bare W(110) surface, reaction Si2Cl6 → Si2Cl5* + Cl* at a full inhibitor layer of butanethiol (bound by BuSH → C4H9S* + ½ H2; 6.1 per nm²), 1.48 nm² cell, gas at 10 Pa / transition-state theory on r2SCAN+rVV10 (remark: not checked against measurements; from a constrained structure, not a true saddle; the final products' energy is unknown; the inhibitors move aside, over an unknown barrier; with estimated vibrations) / log10(r_net / s⁻¹) per site at 250 °C, competing reactions neglected: -64.5 / log10(r_net / s⁻¹) per site at 400 °C, competing reactions neglected: -50.3 / log10(r_net / s⁻¹) per site at 550 °C, competing reactions neglected: -41.2
bare Cu(111) surface, reaction HfCp2Me2 → Hf(C5H5)2Me* + Me* (HfCp2Me2 = bis(cyclopentadienyl)dimethylhafnium) at a full inhibitor layer of 3-hexyne (bound by hexyne → C6H9* + ½ H2; 2.7 per nm²), 1.48 nm² cell, gas at 10 Pa / transition-state theory on r2SCAN+rVV10 (remark: not checked against measurements; a product has no bond to the surface, and might desorb; from a constrained structure, not a true saddle; the inhibitors move aside, over an unknown barrier; the product can fall back, so it assumes a further step that takes 1 s; with estimated vibrations) / log10(r_net / s⁻¹) per site at 150 °C, competing reactions neglected: -24.4 / log10(r_net / s⁻¹) per site at 250 °C, competing reactions neglected: -22.5 / log10(r_net / s⁻¹) per site at 350 °C, competing reactions neglected: -21.1
bare Ru(0001) surface, reaction Mn(EtCp)2 → Mn(EtCp)* + EtCp* (Mn(EtCp)2 = bis(ethylcyclopentadienyl)manganese), 1.01 nm² cell, gas at 10 Pa / transition-state theory on rev-vdW-DF2//r2SCAN+rVV10 (remark: this method missed its lab check on sticking probabilities; crowded by its periodic images; from a constrained structure, not a true saddle; the adsorbed molecule has a nearly broken bond; the gas's spin state is unsure; with estimated vibrations) / log10(r_net / s⁻¹) per site at 150 °C, competing reactions neglected: 4.2 / log10(r_net / s⁻¹) per site at 250 °C, competing reactions neglected: 4.2 / log10(r_net / s⁻¹) per site at 350 °C, competing reactions neglected: 4.1 / log10(r_net / s⁻¹) per site at 450 °C, competing reactions neglected: 4.1
amorphous Al2O3 with 7.2×10¹⁴ OH/cm², reaction MoCl5 → MoCl4* + Cl* at a full inhibitor layer of FC6H4NH2 (bound by FC6H4NH2 + OH* → C6H5NF* + H2O; 3.6 per nm²), 1.11 nm² cell, gas at 10 Pa / transition-state theory on r2SCAN+rVV10 (remark: not checked against measurements; an unconfirmed saddle; one patch of a glass that a learned potential made; the adsorbed precursor is ionized, so this holds only at about one per cell; the product can fall back, so it assumes a further step that takes 1 s; the slab has a lower form; with estimated vibrations) / log10(r_net / s⁻¹) per site at 250 °C, competing reactions neglected: -13.2 / log10(r_net / s⁻¹) per site at 400 °C, competing reactions neglected: -13.3 / log10(r_net / s⁻¹) per site at 550 °C, competing reactions neglected: -13.4
amorphous HfO2 with 6.7 OH per nm², reaction [C3H4F3S]* + Hf(NMe2)4 → NMe2* + [C3H4F3S]Hf(NMe2)3 (Hf(NMe2)4 = tetrakis(dimethylamido)hafnium) at a full inhibitor layer of CF3C2H4SH (bound by CF3C2H4SH + OH* → C3H4SF3* + H2O; 3.3 per nm²), 1.19 nm² cell, gas at 10 Pa / transition-state theory on HSE06-D3(BJ)//r2SCAN+rVV10 (remark: not checked against measurements; from a constrained structure, not a true saddle; one patch of a glass that a learned potential made; with estimated vibrations) / log10(r_net / s⁻¹) per site at 150 °C, competing reactions neglected: -22.8 / log10(r_net / s⁻¹) per site at 250 °C, competing reactions neglected: -20.0 / log10(r_net / s⁻¹) per site at 350 °C, competing reactions neglected: -18.0
amorphous SiO2 with 4.1×10¹⁴ OH/cm², reaction O-H* + Ru(EtCp)(dmpd) → O-Ru(EtCp)* + Hdmpd (Ru(EtCp)(dmpd) = (2,4-dimethylpentadienyl)(ethylcyclopentadienyl)ruthenium) at a full inhibitor layer of (dimethylamino)trimethylsilane (bound by SiMe3(NMe2) + H* → SiC3H9* + C2H7N; 2.8 per nm²), less one molecule per cell,, 1.45 nm² cell, gas at 10 Pa / transition-state theory on ωB97M-V//r2SCAN+rVV10 (remark: not checked against measurements; from a constrained structure, not a true saddle; one patch of a glass that a learned potential made; the slab has a lower form; the top may be a constrained point on the way into the layer; with estimated vibrations) / log10(r_net / s⁻¹) per site at 150 °C, competing reactions neglected: -12.9 / log10(r_net / s⁻¹) per site at 250 °C, competing reactions neglected: -10.9 / log10(r_net / s⁻¹) per site at 350 °C, competing reactions neglected: -9.4
H-terminated Si0.5Ge0.5(100)-(2×1) (one H per dimer atom), reaction Si-H* + HfCp(NMe2)3 → Si-Hf(C5H5)(NMe2)2* + HNMe2 (HfCp(NMe2)3 = (cyclopentadienyl)tris(dimethylamido)hafnium), 1.22 nm² cell, gas at 10 Pa / transition-state theory on rev-vdW-DF2//r2SCAN+rVV10 (remark: this method missed its lab check on sticking probabilities; one random arrangement of the alloy; with estimated vibrations) / log10(r_net / s⁻¹) per site at 150 °C, competing reactions neglected: -2.5 / log10(r_net / s⁻¹) per site at 250 °C, competing reactions neglected: -2.5 / log10(r_net / s⁻¹) per site at 350 °C, competing reactions neglected: -2.4 / log10(r_net / s⁻¹) per site at 450 °C, competing reactions neglected: -2.4
bare Pt(111), reaction Ru(tmm)(CO)3 → C7H5O3Ru* + H* (by C-H scission; Ru(tmm)(CO)3 = tricarbonyl(trimethylenemethane)ruthenium) at a full inhibitor layer of butylphosphonic acid (bound by BuPO3H2 → PC4H10O3* + ½ H2; 4.8 per nm²), 1.67 nm² cell, gas at 10 Pa / transition-state theory on r2SCAN+rVV10 (remark: not checked against measurements; from a constrained structure, not a true saddle; the final products' energy is unknown; with estimated vibrations) / log10(r_net / s⁻¹) per site at 150 °C, competing reactions neglected: -59.5 / log10(r_net / s⁻¹) per site at 250 °C, competing reactions neglected: -48.5 / log10(r_net / s⁻¹) per site at 350 °C, competing reactions neglected: -41.0
hydroxylated wurtzite ZnO(0001), with 5.6 bridging OH per nm², reaction MoCl5 → MoCl3* + Cl* + Cl* (in which further bonds part too), 1.08 nm² cell, gas at 10 Pa / transition-state theory on rev-vdW-DF2//r2SCAN+rVV10 (remark: this method missed its lab check on sticking probabilities; a lower path may exist; includes a rearrangement of the surface; other bonds change too; the polar slab has an unscreened field) / log10(r_net / s⁻¹) per site at 150 °C, competing reactions neglected: 4.2 / log10(r_net / s⁻¹) per site at 250 °C, competing reactions neglected: 4.1 / log10(r_net / s⁻¹) per site at 350 °C, competing reactions neglected: 4.1 / log10(r_net / s⁻¹) per site at 450 °C, competing reactions neglected: 4.1
amorphous MoO3 with an OH density of 4.1 nm⁻², as a model of native Mo oxide, reaction Ru(tmm)(CO)3 → Ru(tmm)(CO)2* + CO (Ru(tmm)(CO)3 = tricarbonyl(trimethylenemethane)ruthenium) at a full inhibitor layer of ethanol (bound by EtOH + OH* → C2H5O* + H2O; 3.4 per nm²), less one molecule per cell,, 1.46 nm² cell, gas at 10 Pa / transition-state theory on rev-vdW-DF2//r2SCAN+rVV10 (remark: not checked against measurements; from a constrained structure, not a true saddle; one patch of a glass that a learned potential made; with estimated vibrations) / log10(r_net / s⁻¹) per site at 150 °C, competing reactions neglected: -12.0 / log10(r_net / s⁻¹) per site at 250 °C, competing reactions neglected: -9.7 / log10(r_net / s⁻¹) per site at 350 °C, competing reactions neglected: -8.0
wurtzite CoO(0001) with 5.7 bridging OH per nm² (a model of cobalt's native oxide), carrying the product of Ru(dmbd)(CO)3 → Ru(dmbd)(CO)2* + CO, reaction Ru(dmbd)(CO)2* + H2 → Ru(dmbd)(CO)(H2)* + CO, 1.40 nm² cell, gas at 10 Pa / transition-state theory on optB88-vdW//r2SCAN+rVV10 (remark: not checked against measurements; a higher saddle may lie on the way; a lower path may exist; other bonds change too; the ligand could probably leave far faster unaided; this method nearly closes the oxide's gap; with estimated vibrations) / log10(r_net / s⁻¹) per site at 150 °C, competing reactions neglected: -11.7 / log10(r_net / s⁻¹) per site at 250 °C, competing reactions neglected: -8.4 / log10(r_net / s⁻¹) per site at 350 °C, competing reactions neglected: -6.1 / log10(r_net / s⁻¹) per site at 450 °C, competing reactions neglected: -4.5
uncovered t-W2N(001), β-Mo2N prototype, reaction Ru(EtCp)2 → C14H17Ru* + H* (by C-H scission, on the surface's metal atoms; Ru(EtCp)2 = bis(ethylcyclopentadienyl)ruthenium) at a full inhibitor layer of (dimethylamino)trimethylsilane (bound by SiMe3(NMe2) → SiC5H14N* + ½ H2; 2.0 per nm²), less one molecule per cell,, 1.46 nm² cell, gas at 10 Pa / transition-state theory on r2SCAN+rVV10 (remark: not checked against measurements; an unconfirmed saddle; assumes that the H is carried off; its electronic state is in doubt; the slab has a lower form; with estimated vibrations) / log10(r_net / s⁻¹) per site at 150 °C, competing reactions neglected: 4.2 / log10(r_net / s⁻¹) per site at 250 °C, competing reactions neglected: 4.1 / log10(r_net / s⁻¹) per site at 350 °C, competing reactions neglected: 3.9